First-principles data

Calculations on the (100) surface of Pb5S2Se3 in Immm (8.5 Å film) with PET-OMat-S (machine-learned potential) yield a surface energy of 0.2 J m⁻².